DFT results

formula, theory, remark, result
"largely disordered Sr/a-Al2O3, with 7 interfacial O atoms per nm²", r²SCAN, a learned potential made the glass; this method failed its lab check, effective work function 3.204 eV
Au3Mg/a-SiO2, r²SCAN, a learned potential made the glass, effective work function 3.971 eV; work function Φ of the detached electrode 3.877 eV; work of adhesion Wad for rigid separation 0.896 J m-2